Calculated properties

formula & space group & system & functional & remark & formation energy from the elements [eV per atom] \\
\hline
Sn2MnZr6 & No. 189 & - & optB88-vdW & doubtful: it includes the strain energy of another functional's geometry & -0.37 \\
HfTaSe2Te2 & Cm & sheet, 1 layer & GAM & doubtful: it includes the strain energy of another functional's geometry & -0.29 \\
Ru6Ti5As & No. 71 & - & r2SCAN+D3(BJ) & - & -0.78 \\
MgCd2S3 & Cmc21 & - & PET-OMAD-S+D3(BJ) (machine-learned potential) & - & -0.94 \\
BaSr2LaIn4 & I4/mmm & - & DFT (PBEsol) & - & -0.46 \\
ScNbGe & P4/nmm & - & AM05 & - & -0.69 \\
HfZrTiTeSe5 & Cm & - & r2SCAN+D3(BJ) & - & -1.37 \\
Ti6C5 & C2/m & - & vdW-DF3-opt1 & doubtful: it includes the strain energy of another functional's geometry & -0.97 \\